Computed values

[r2SCAN+rVV10] (110) face of zinc-blende ZnS covered with one H2S per outermost zinc atom, with one in three molecules dissociated into SH and H, gain peak (mostly the less bonded S-H stretch of hydrogen-bonded SH2 bonded to Zn; the higher in wavenumber of 2 such) in the infrared difference spectrum (after less before, reacting groups only, field normal to the surface, 20 cm-1 line width) of the step S-H* + SiMe3(NMe2) → S-SiMe3* + HNMe2, cell area 1.2 nm² (remark: not checked against measurements; the product may have lower forms): ΔIIR gained per cell (equal-height single line) = 6.3 km/mol
[r2SCAN+rVV10] bare iridium (111) substrate, gain peak (mostly the symmetric C-H stretch of CH3 bonded to Pt) in the infrared difference spectrum (after less before, reacting groups only, field normal to the surface, 20 cm-1 line width) of the step Pt(MeCp)Me3 → Pt(MeCp)Me2* + Me*, cell area 1.0 nm² (remark: not checked against measurements; other bonds also changed, which the equation doesn't show; the product may have lower forms): ΔIIR gained per cell (equal-height single line) = 23 km/mol
[r2SCAN+rVV10] (NH2 + H)/Si(100)-(2×1) with one pair on every dimer and all pairs oriented alike along the row, gain peak (mostly the antisymmetric C-H stretch of CH3 bonded to Si) in the infrared difference spectrum (after less before, reacting groups only, field normal to the surface, 20 cm-1 line width) of the step N-H* + SiMe3(NMe2) → N-SiMe3* + HNMe2, cell area 1.2 nm² (remark: not checked against measurements; the product may have lower forms): ΔIIR gained per cell (equal-height single line) = 14 km/mol
[r2SCAN+rVV10] adsorbate-free Ge(100) with tilted dimers in a p(2×2) arrangement, gain peak (mostly the rock of CH3 bonded to N; the higher in wavenumber of 2 such) in the infrared difference spectrum (after less before, reacting groups only, field normal to the surface, 20 cm-1 line width) of the step Hf(NEtMe)4 → Hf(NEtMe)3* + NEtMe*, cell area 1.3 nm² (remark: not checked against measurements; the product may have lower forms): ΔIIR gained per cell (equal-height single line) = 33 km/mol